First-principles data

r²SCAN gives Ta substituting for Nb (site 1 of 3) in Nb3V2CN4 [P3m1] (1 in 12) a substitution energy of -0.05 eV.